Simulation summary

BEEF-vdW on rescaled rev-vdW-DF2 geometries gives subsurface interstitial H under the stepped Rh(211) surface (1.4 H atoms/nm², most stable site 2.15 to 4.3 Å deep) (remark: the same calculation in rev-vdW-DF2 missed its lab check on pure metals) an energy relative to H on the surface of 0.85 eV.